formula; space group; system; method; average volume per atom [A^3/atom]
orthorhombic TaV2In; Cmcm, #63; -; r²SCAN; 16.9
hexagonal In2WN2; P63/mmc, #194; -; r²SCAN; 15.4
tetragonal WFe3C; P4/mmm, #123; -; r²SCAN; 11.5
monoclinic SrVO3F; P21/m, #11; -; r²SCAN; 15.1
tetragonal ScRuSn2; I4/mmm, #139; -; r²SCAN; 20.7
monoclinic CuNi2CrO6; P21/m, #11; -; r2SCAN+U; 10.5
Ba2PdMoTe4; P1; no spin; r²SCAN; 34.6
tetragonal Mn2PtAl; I4/mmm, #139; -; r²SCAN; 14.4